YNbN2 (space group #166)
functional: LDA
DOS near EF (about ±0.2 eV): 0.376 states/eV per atom
⟨vF⟩: 5.369 10⁵ m/s
Drude ħω_p (rms average over x, y and z): 5.425 eV
in-plane Drude plasma frequency: 5.904 eV
Drude plasma energy ħω_p along the c axis: 4.312 eV
product of resistivity and electron mean free path, averaged over directions: 10.51 10⁻¹⁶ Ω m²

In5N3Sb2 (space group #166)
functional: HSE
DOS near EF (about ±0.2 eV): 0.246 states/eV per atom

CaInGe (space group #156)
functional: BEEF-vdW
DOS near EF (about ±0.2 eV): 0.396 states/eV per atom
⟨vF⟩: 5.855 10⁵ m/s

Cu2ZrP2 (space group #164), +4.5% uniaxial strain parallel to [0001]
functional: r2SCAN+SOC
DOS near EF (about ±0.2 eV): 0.156 states/eV per atom
energy difference ΔE with respect to the unstrained lattice: 18.22 meV/atom
uniaxial stress σ (positive in tension): 8.255 GPa

Ti3C2 (space group #164), at the lattice parameters of Zr3C2
functional: vdW-DF3-opt2
remark: doubtful: a control may not isolate what it is meant to, or may not be quite as described
DOS near EF (about ±0.2 eV): 0.688 states/eV per atom

BaMgCu (space group #187)
functional: BLYP
DOS near EF (about ±0.2 eV): 0.650 states/eV per atom
⟨vF⟩: 5.285 10⁵ m/s

Zn2GaAl (space group C2/m), at 12 GPa
functional: r²SCAN
DOS near EF (about ±0.2 eV): 0.266 states/eV per atom
⟨vF⟩: 14.49 10⁵ m/s

Mg2La2Cu2Si3Ge (space group #5), at the lattice parameters of Mg2La2Ag2Si3Ge
functional: r²SCAN
DOS near EF (about ±0.2 eV): 0.419 states/eV per atom